DFT results

Compound & Symmetry & Method & Bulk modulus [GPa] & expt. \\
\hline
Y4Ti3SnO14 & R-3m & r²SCAN & 198 & - \\
forsterite (Mg2SiO4) & Pnma & r²SCAN & 132 & bulk modulus 128.6 GPa (forsterite, 298 K, adiabatic) \\
La2ZrO5 & Pnma & PBEsol & 121 & - \\
SrCa & P-6m2 & r²SCAN & 14 & - \\
SrGeSe2 & Pnma & r²SCAN+rVV10 & 33 & - \\
Ti8GeSi7 & P-1 & r²SCAN & 152 & - \\
Zr4MnCu & P4/mmm & r²SCAN & 97 & - \\
Zn2GaO2N & P63mc & r²SCAN+rVV10 & 169 & - \\